First-principles data

formula  space group  case  theory  remark  total energy with respect to the P42/nmc structure [meV/atom]
fluorite ZrO2  -  -  PBEsol  -  20.77
ZrS2  Pca21  -  GFN1-xTB (tight binding)  -  -49.41
tetragonal NaBH4  No. 137  initial structure: P-421c  LDA  -  -0.010
o-HfO2  No. 29  -  LDA  doubtful: it includes the strain energy of another functional's geometry  -19.16